compound & space group & method & result \\
\hline
MgSc₂In & Fm3̄m, cubic & TPSS & ΔE_f -0.3 eV per atom \\
AlNbO₄ & Pnc2, orthorhombic & DFT-r2SCAN & mean atomic volume 10 Å³/atom \\